Compound & Space group & System & Theory & Remark & Result \\
\hline
Mg$_8$YZn$_4$ & No. 139 & cadmium incorporated on the magnesium sublattice (14-fold site), 1 of 32 replaced & r²SCAN & - & DOS within ~0.4 eV of E$_F$ 0.320 states/eV per atom \\
Rb$_2$PdO$_2$ & No. 71 & - & GGA-PBEsol & - & electron effective mass 1.83 m_e \\
CsRbLi2SiO4 & P-1 & - & PBE0 & - & computed bandgap energy 6.6 eV \\
Cd3ZnSSe3 & Pm & In substituting for Cd (site 1 of 3), 1 in 12 & HSE & doubtful: it includes the strain energy of another functional's geometry & ΔE$_{sub}$ 1.2 eV \\